Task: estimate the a collision-limit estimate on ωB97M(2)//PBE0-D3(BJ) result for the gas-phase reaction Ti(CH2Ph)Cl3 → TiCl3 + CH2Ph (remark: not checked against measurements).
Answer: upper-bound log10 k(p→∞) at 200 °C, with k in s⁻¹ -1.5, upper-bound log10 k(p→∞) at 300 °C, with k in s⁻¹ 2.1 and upper-bound log10 k(p→∞) at 400 °C, with k in s⁻¹ 4.7

Task: estimate the TASK on r2SCAN+rVV10 geometries result for a shorted capacitor of polar (Pca21) Hf0.5Zr0.5O2 (001) between O-ended IrO2(100) electrodes (8 cation planes thick, ordered alloy, rutile IrO2 strained to fit the film, abrupt single-domain model, polarization counted from cubic fluorite) (remark: the same calculation in HSE06 missed its lab check; the film became distorted at an interface).
Answer: electron barrier height for polarization directed away from the interface 4.16 eV, electron barrier height for polarization directed toward the interface 2.27 eV, hole barrier Φh at the interface with negative bound polarization charge 1.16 eV and p-type Schottky barrier with polarisation pointing towards the interface 3.06 eV

Task: estimate the PBE0-D3(BJ)/SMD//B3LYP-D4 result for the aqueous cleavage of the Si-Si bond of SiH(OSiH3)(SiH3)-SiH3 (a cluster model of silicon's native oxide) by HF2⁻ (3 further explicit waters, etchant at 1 mol/L, associative path) (remark: this method missed its lab check).
Answer: ΔG of the reactant complex vs. separated reactants (25 °C) 35.5 kJ mol⁻¹, Gibbs free energy at 25 °C of adduct intermediate Int1 referenced to the infinitely separated reactants 41.9 kJ mol⁻¹, Gibbs free energy of TS2 (Si–Si bond cleavage) relative to the separated reactants at 25 °C 77.5 kJ mol⁻¹, relative free energy of the bond-cleaved second intermediate bearing a new group on its center (25 °C, sum of isolated reactants set to zero) 76.6 kJ mol⁻¹, Gibbs energy ΔG of transition state 3 (involving 2 hydrogen transfers) at 25 °C referenced to the reactants at infinite separation 80.2 kJ mol⁻¹ and ΔG of the product complex vs. separated reactants (25 °C) -66.3 kJ mol⁻¹

Q: What does scalar-relativistic ωB97M-V give for an isolated pair of neutral B and Rh atoms (lowest electronic state found, spin-unrestricted) (remark: unlike r2SCAN's)?
A: The net unpaired electron count at an internuclear distance of 0.2 Å is 0.00.

Task: estimate the HSE06 on r2SCAN+rVV10 geometries result for layered hexagonal (held flat) GaN with La on 16.7% of the cation sites (clamped to the wurtzite phase's (0001) plane at -2% biaxial strain, one quasi-random Ga40La8N48 cell) (remark: this method missed its lab check).
Answer: calculated band gap (counting any defect levels) 2.02 eV

Task: estimate the r2SCAN ΔSCF on r2SCAN+rVV10 geometries result for an O atom (in C9H10O3Ru; bonded to C) of reacted tricarbonyl(2,3-dimethylbutadiene)ruthenium (split into C8H10O2Ru (on Ru) and CO (on Ru)) on bare Ru(0001) slab (areal coverage of 0.99 per square nanometer) (remark: its lab check passed, but had no case like this; other products may be lower; a charge-transfer final state, so the main line may lie higher).
Answer: binding energy of the O 1s photoemission line (zero at the Fermi level, calibrated using one measured line) 532.40 eV

Q: What does r2SCAN+rVV10 give for the etch step (*Si)3SiH + HCl(g) → (*Si)2SiHCl + *SiH (HCl breaking the Si-Si back bond) on Si(111) with one H on each top Si atom (1.15 nm² supercell)?
A: The bond length of the newly formed Si–Cl bond in the product state is 2.09 Å and the bond length of the newly formed Si–H bond in the product state is 1.49 Å.

Q: What does r2SCAN+rVV10 give for a surface Ti atom (bonded to H and 5 N; 0.1 Å above the adsorbate-free surface's top heavy atom) beside reacted HF (split into F (on Ti) and H (on Ti)) on bare (100) face of TiN (areal coverage of 0.86 per square nanometer) (remark: other products may be lower)?
A: The r(Ti-H) is 1.75 Å, the minimum Ti–N bond length is 2.11 Å and the max. Ti-N bond distance is 2.23 Å.

Task: estimate the a collision-limit estimate on ωB97M(2)//PBE0-D3(BJ) result for the gas-phase reaction [GaH2F]2 → 2 GaH2F (remark: not checked against measurements).
Answer: upper-bound log10 k(p→∞) at 200 °C, with k in s⁻¹ 0.7, upper-bound log10 k(p→∞) at 300 °C, with k in s⁻¹ 3.7 and upper-bound log10 k(p→∞) at 400 °C, with k in s⁻¹ 5.8

Q: What does ωB97M-V//ωB97X-D3(BJ) give for gaseous AsO (name: arsenic monoxide)?
A: The energy change of the cation on relaxation from the neutral geometry is -0.10 eV and the ΔE_relax (anion, neutral geometry → anion geometry) is -0.11 eV.

Task: estimate the PBEsol on rescaled r2SCAN geometries result for O_i diffusion in niobium [Im-3m, cubic] (remark: the same calculation in r2SCAN missed its lab check on diffusivities).
Answer: 3D migration energy barrier Em without zero-point correction 1.12 eV and Em for 3D diffusion (incl. r2SCAN ZPE) 1.10 eV

Task: estimate the HSE06 on r2SCAN+rVV10 geometries result for Al0.75Sc0.25N in the flat-layer P6_3/mmc-type hexagonal structure (planarity imposed), 8.33% of cation sites occupied by In (cell and ions relaxed to zero stress, single Al32Sc12In4N48 SQS cell) (remark: not checked against measurements).
Answer: total energy difference with respect to the wurtzite phase 148.8 meV per formula unit

Q: What does HSE06 on r2SCAN geometries (VASP) give for Sb on As's site at the intrinsic stacking fault on (111) in InAs [F-43m] (charge 0, relative to its site in the bulk) (remark: not checked against measurements)?
A: The site energy at 0.4 Å from the fault center toward the anion face (hexagonal stacking) is -0.005 eV and the site energy at 3.1 Å from the fault center toward the cation face (hexagonal stacking) is -0.003 eV.

Task: estimate the RPBE on r2SCAN+rVV10 geometries result for one Ta atom on free-standing monolayer 1H-WS2 with two neighbouring S vacancies in the upper face (remark: the same calculation in r2SCAN+rVV10 missed its lab check).
Answer: adsorption energy at the most stable site, relative to the isolated atom (positive = bound) 5.70 eV and ΔE at the most stable site, relative to an adatom on the defect-free sheet -4.15 eV

Q: What does rev-vdW-DF2 give for Br2 on unpassivated, bare Mo(110) (coverage 0.89 per nm², reacted: split into 2 × Br (on Mo), 1 Br-Br bond opened) (remark: the same calculation in r2SCAN+rVV10 missed its lab check)?
A: The reactive adsorption energy from the gas (negative if exothermic) is -5.63 eV.

Task: estimate the ωB97X-D3(BJ) result for gaseous SnCl3(NC4H8) (name: trichloro(pyrrolidino)tin).
Answer: largest ∠Cl–Sn–N 113 degrees

Q: What does HSE06 (partly with r2SCAN force constants) + T-matrix and Boltzmann transport give for an As substitutional on B in cubic boron phosphide (q = +1, 1 unpaired spin, defect density 1e20 cm⁻³, without phonon-carrier scattering) (remark: the same calculation in r2SCAN missed its lab check on dopants that give free carriers; leaves out scattering by the defect's spin or reorientation; from a small supercell, whose images affect the defect strongly)?
A: The mean inverse phonon lifetime at 1.5 THz from the defect mass difference alone is 0.16 ns⁻¹, the mean inverse phonon lifetime at 2 THz from the defect mass difference alone is 0.57 ns⁻¹, the mean inverse phonon lifetime at 3 THz from the defect mass difference alone is 4.2 ns⁻¹, the mean inverse phonon lifetime at 4 THz from the defect mass difference alone is 26 ns⁻¹, the mean inverse phonon lifetime at 6 THz from the defect mass difference alone is 250 ns⁻¹ and the mean inverse phonon lifetime at 8 THz from the defect mass difference alone is 84 ns⁻¹.

Task: estimate the transition-state theory on rev-vdW-DF2//r2SCAN+rVV10 result for the reaction O-H* + Hf(NMe2)4 → O-Hf(NMe2)3* + HNMe2 (Hf(NMe2)4 = tetrakis(dimethylamido)hafnium) at a full inhibitor layer of butanoic acid (bound by nPrCOOH + OH* → C4H7O2* + H2O; 3.4 per nm²) on amorphous SiO2 with 4.1 OH per nm² (1.45 nm² cell, gas at 10 Pa) (remark: not checked against measurements; an unconfirmed saddle; one patch of a glass that a learned potential made; the slab has a lower form; with estimated vibrations).
Answer: log₁₀ of the net reaction rate per surface site (s⁻¹) at 150 °C, side reactions ignored -14.1, log₁₀ of the net reaction rate per surface site (s⁻¹) at 250 °C, side reactions ignored -12.4 and log₁₀ of the net reaction rate per surface site (s⁻¹) at 350 °C, side reactions ignored -11.2

Task: estimate the scalar-relativistic LDA result for an isolated F⁰–Bi⁰ atom pair (lowest potential curve found, separated-atom asymptote set to zero) (remark: not checked against measurements; lacks spin-orbit coupling, which matters here).
Answer: interatomic potential at 0.9 Å 145.5 eV, interatomic potential at 1 Å 90.52 eV, interatomic potential at 1.1 Å 54.29 eV, interatomic potential at 1.2 Å 31.14 eV, interatomic potential at 1.3 Å 16.54 eV and interatomic potential at 1.4 Å 7.455 eV

Q: What does rev-vdW-DF2 give for the reaction TiCl4* + Si* → TiCl3* + SiCl* on Si-terminated C54-TiSi2(111) (remark: this method puts whole depositions too far uphill; the surface itself rearranges)?
A: The ΔE_rxn (species adsorbed separately) is -0.11 eV.

Task: estimate the DFT-HSE06 result for a Sn substitutional on Te in zinc-blende cadmium telluride.
Answer: nearest-neighbour Sn–Te distance, charge state +4 2.97 Å, off-center displacement of Sn (charge state +4) 2.35 Å, nearest-neighbour Sn–Cd distance, charge state +2 2.82 Å, off-center displacement of Sn (charge state +2) 1.80 Å, nearest-neighbour Sn–Cd distance, charge state 0 2.75 Å and off-center displacement of Sn (charge state 0) 0.07 Å

Q: What does LC-ωPBE-D3(BJ)/SMD//B3LYP-D4 with no outer waters give for the aqueous conversion of [NbOF2(OH)2(H2O)]⁻ (distorted octahedral, singlet) to [NbOF2(OH)2]⁻ (square pyramidal, singlet) (reaction balanced with liquid water) (remark: not checked against measurements)?
A: The ΔG° at 25 °C is -2.0 kJ mol⁻¹.

Task: estimate the HISS + one-dimensional multiphonon theory with HSE06 coupling result for H at an interstitial site neighboring O at an interstitial site in β-silicon nitride (total magnetization (μB): 1 for q = 0, 0 for q = -1, metastable minimum for q = 0) (remark: one charge is never the lowest (negative U); from an extrapolated curve; near or past the s-wave limit, so it only shows fast capture; such values missed their lab check badly, and real capture can be far faster).
Answer: direct non-radiative multiphonon capture cross-section for holes at 300 K, defect initially in charge state -1 1.8e-13 cm²

Task: estimate the PBE0-D3(BJ)//ωB97X-D3(BJ) result for the gas-phase dissociative ionization e⁻ + 1-C4F8 → CF3CFCFCF2⁺ + F + 2 e⁻ (parent molecule: octafluoro-1-butene).
Answer: thermodynamic threshold energy at 0 K 12.72 eV

Q: What does DD-RSH-CAM give for a Bi substitutional on Zn in inverse spinel zinc orthostannate [P4_122, tetragonal] (Wyckoff 4c, CN = 4 (O), d_avg = 1.99 Å)?
A: The nearest-neighbour Bi–O distance, charge state +3 is 1.96 Å, the off-center displacement of Bi (charge state +3) is 0.02 Å, the nearest-neighbour Bi–O distance, charge state +2 is 2.07 Å, the off-center displacement of Bi (charge state +2) is 0.02 Å, the nearest-neighbour Bi–O distance, charge state +1 is 2.15 Å and the off-center displacement of Bi (charge state +1) is 0.02 Å.

Q: What does PBEsol on HSE06 geometries give for the mean line of the regular N atoms inside the amorphous Si3N4 in a stack of Si3N4-covered GaN(1-100) (remark: one small model of the interface)?
A: The std. dev. over atoms of the initial-state N 1s BE shift is 0.28 eV.

Q: What does PBE0-D3(BJ)//ωB97X-D3(BJ) give for the gas-phase dissociative electron attachment e⁻ + BH(NEt2) → B(NEt2) + H⁻ (remark: not checked against measurements)?
A: The thermodynamic threshold energy at 0 K is 2.53 eV.

Q: What does ωB97M-V//ωB97X-D3(BJ) give for gaseous WCl2Br⁻ (anion of: bromodichlorotungsten)?
A: The ground-state multiplicity is 5.

Q: What does r2SCAN+rVV10//rev-vdW-DF2 give for the elementary step AlH(CH3)2* → AlH(CH3)* + CH3* on θ-CuAl2(001) with Al termination (remark: this method puts whole depositions too far uphill)?
A: The ΔE_rxn (species adsorbed separately) is 0.03 eV.

Task: estimate the RPBE on r2SCAN+rVV10 geometries result for an Rh adatom on suspended graphene with a double vacancy in which 4 of the edge carbons are substituted by N (remark: the same calculation in r2SCAN+rVV10 missed its lab check).
Answer: adsorption energy at the most stable site, relative to the isolated atom (positive = bound) 6.04 eV and ΔE at the most stable site, relative to an adatom on the defect-free sheet -5.13 eV

Task: estimate the B2GP-PLYP-D3(BJ)//ωB97X-D3(BJ) result for the ionizing collision of an electron with a free SnHBr molecule producing SnH + Br⁺ + 2e (remark: not checked against measurements).
Answer: thermodynamic threshold energy at 0 K 15.00 eV

Q: What does DFT-PBEsol give for the monoclinic P21/c phase of ZrO2 with 6.25 cat.% Si and an uncompensated O-vacancy site fraction of 3.12% (cell and ions relaxed to zero stress, single Zr30Si2O62 SQS cell) (remark: not checked against measurements)?
A: The direction-averaged clamped-strain static permittivity is 20.9, the average high-frequency dielectric constant ε∞ is 5.70, the smallest eigenvalue of the static εr tensor at zero strain change is 17.2, the middle principal static relative permittivity at fixed strain is 20.5 and the largest principal static dielectric constant at fixed strain is 25.0.